formula	system	method	remark	result
uncovered Ge(100)-p(2×2) with buckled surface dimers	reaction Ti(NMe2)3* → Ti(NMe2)2* + NMe2* (further dissociation; following Ti(NMe2)4 → Ti(NMe2)3* + NMe2*; the grafted Ti is bonded to one Ge of the surface), 1.28 nm² cell	r2SCAN+rVV10	not checked against measurements; the reference surface isn't in its lowest form	reaction energy 3.03 eV; best-site reaction energy to the product, among the sites sampled 1.22 eV
Al(CH3CH(CH2)CH3)(Cp)(ads) → Al(CH3CH(CH2)CH3)(ads) + Cp(ads) on Ni2Al3(10-11) (Al termination)	-	r2SCAN+rVV10//rev-vdW-DF2	this method puts whole depositions too far uphill	ΔE_rxn (species adsorbed separately) -0.91 eV
reaction Rh(EtCp)* + O* → Rh(cyclo[C(CHCH3)CHCHCHCH])* + OH* on Rh(100)	-	rev-vdW-DF2	this method puts whole depositions too far uphill; an adsorbate's ring lies on the surface, and has nearly left its metal	ΔE_rxn (species adsorbed separately) -0.64 eV
1 ML H on diamond(111), i.e. one H atom per top-layer C atom	etch step (*C)3CH + H2O(g) + H2O(g) → (*C)3C(OH) + H2(g) + H2O(g) (H2O replacing H, with a second H2O as the proton's relay), 0.88 nm² cell	RPBE//r2SCAN+rVV10	not checked against measurements	E(separated products) − E(separated reactants) 1.17 eV